Within DFT-PBEsol, GaB2NSb2 in P3m1 is found to have a C33 of 245.2 GPa, a C44 of 56.60 GPa, a ν (Hill average) of 0.231, a speed of sound (longitudinal, polycrystalline) of 5.674 km s⁻¹, a transverse wave speed cT in a polycrystalline solid of 3.357 km s⁻¹ and a Debye characteristic temperature from elastic data of 439.0 K.

Within DFT-r2SCAN, CuCd2GaTe4 in I-42m is found to have a C33 of 64.19 GPa, a C44 of 25.49 GPa, a ν (Hill average) of 0.316, a speed of sound (longitudinal, polycrystalline) of 3.499 km s⁻¹, a transverse wave speed cT in a polycrystalline solid of 1.814 km s⁻¹ and a Debye characteristic temperature from elastic data of 192.1 K.

Within DFT-r2SCAN, IrSr₂Ge in R3m, no. 160 is found to have a C33 of 34.31 GPa, a C44 of 2.85 GPa and a ν (Hill average) of 0.345.

Within DFT-HSE06, AlAgS₂ in P4₂/m, no. 84 is found to have a C33 of 55.01 GPa, a C44 of 2.13 GPa, a ν (Hill average) of 0.204, a speed of sound (longitudinal, polycrystalline) of 2.192 km s⁻¹, a transverse wave speed cT in a polycrystalline solid of 1.337 km s⁻¹ and a Debye characteristic temperature from elastic data of 140.7 K.

CrVP in P-31m, no. 162 was studied in DFT-PBEsol, where its C33 equals 232.3 GPa, its C44 equals 61.18 GPa, its ν (Hill average) equals 0.320, its speed of sound (longitudinal, polycrystalline) equals 5.915 km s⁻¹, its transverse wave speed cT in a polycrystalline solid equals 3.041 km s⁻¹ and its Debye characteristic temperature from elastic data equals 424.0 K.

Within DFT-PBEsol, ordered Y₂In₀.₅Ga₀.₅N in P-6m2, no. 187 is found to have a C33 of 167.8 GPa, a C44 of 52.53 GPa, a ν (Hill average) of 0.256, a speed of sound (longitudinal, polycrystalline) of 5.280 km s⁻¹, a transverse wave speed cT in a polycrystalline solid of 3.023 km s⁻¹ and a Debye characteristic temperature from elastic data of 368.8 K.

Within DFT-HSE06, Rh₂CrCd in P4/mmm, no. 123 (remark: doubtful: a missing or small moment may come from starting with too little spin, or none) is found to have a C33 of 286.4 GPa and a C44 of 101.5 GPa.

Within DFT-r2SCAN, Ni5GaP in P4/mmm is found to have a C33 of 319.0 GPa, a C44 of 111.0 GPa, a ν (Hill average) of 0.292, a speed of sound (longitudinal, polycrystalline) of 6.400 km s⁻¹, a transverse wave speed cT in a polycrystalline solid of 3.466 km s⁻¹ and a Debye characteristic temperature from elastic data of 513.9 K.